HSE06 gives Ca6PtAg in Amm2, no. 38 (remark: without LO-TO splitting) a highest zone-center phonon of 187 cm⁻¹.
HSE06 gives Ti2MoC2Si in P-6m2 a calculated band gap of 0.00 eV.
rSCAN predicts that Na2MgZrSe4 in P2/m (+1% biaxial strain in the (010) plane) has a calculated smallest direct gap of 0.969 eV.
OFR2 gives Ti3TaAl2C2 in P3m1, no. 156 a formation energy of -0.77 eV per atom.